HSE06 on r2SCAN geometries gives a Ga atom (bonded to 4 O; 3.70 Å from the defect) at an O vacancy holding two H (charge +2; as one H on metal and a hydroxyl; the missing O was bonded to 1 In, 1 Ga and 1 Zn; nearest metals Ga at 1.8 Å, In at 2.1 Å, Zn at 2.6 Å, Ga at 3.1 Å and Zn at 3.8 Å) in amorphous InGaZnO4 of low density (4.75 g/cm³) (remark: such values missed their lab check; a learned potential made the glass) a NQCC C_Q for Ga-71 of 22.3 MHz.